1. cubic intermetallic ScAgZnAl (space group F-43m, cubic), using the ScCuZnAl cell parameters: DFT (r2SCAN) incompressibility 154 GPa